{"formula": "non-crystalline InGaZnO4", "case": "O atom (bonded to 2 In, 1 Ga and 1 Zn; 3.02 Å from the defect) at an O vacancy (charge 0; the missing O was bonded to 1 In, 1 Ga and 1 Zn; nearest metals Zn at 1.6 Å, Ga at 1.9 Å, In at 1.9 Å, Ga at 2.6 Å and Ga at 3.0 Å)", "xc": "r2SCAN", "remark": "such values missed their lab check; a learned potential made the glass", "C_Q(¹⁷O) [MHz]": -2.17, "EFG asymmetry parameter η": 0.25}